[GW (G0W0@PBE)] Mo2SSe2Te in P3m1, #156, -0.75% uniaxial strain along [0001]: theoretical band gap = 0.81 eV
[GGA-PBE] ScGe2TaO6 in Fm-3m (remark: doubtful): hole mass (harmonic mean over directions) = 1.622 m_e
[MS2] InSb (indium monoantimonide) in Cmcm, #63: density of states within about 0.4 eV of the Fermi level = 0.411 states/eV per atom
[PET-OMAD-S (machine-learned potential)] Ag6CSe in P-6m2, #187 (remark: without LO-TO splitting): highest zone-center phonon frequency = 488 cm⁻¹